Calculated properties

substrate-free HfO2 film with a thickness of 8 cation layers, cut parallel to the (011) plane of the polar Pca21 crystal, polar axis along c, 3 O replaced by NH on each surface per 37 Å² cell
functional: one-shot HSE06 on r2SCAN+rVV10 orbitals and geometries
remark: not checked against measurements
relative energy of the parent bulk polymorph, referenced to bulk monoclinic P21/c: 71.9 meV per cation

substrate-free ZrO2 film with a thickness of 4 cation layers, cut parallel to the (001) plane of the polar Pca21 crystal, polar axis: c, cell area: 27 Å², H2O uptake: 2 per face per cell, face labels: as-cut polarization
functional: r2SCAN+rVV10
remark: not checked against measurements
relative energy of the parent bulk polymorph, referenced to bulk monoclinic P21/c: 34.8 meV per cation

freestanding (112)-oriented tetragonal Hf0.5Zr0.5O2 (P42/nmc) thin film with a thickness of 7 cation layers, indexed with a = 3.6 Å, b = 3.6 Å, c = 5.2 Å, alternating Hf/Zr layers, no adsorbates
functional: r2SCAN on r2SCAN+rVV10 geometries
remark: not checked against measurements
relative energy of the parent bulk polymorph, referenced to bulk monoclinic P21/c: 114.1 meV per cation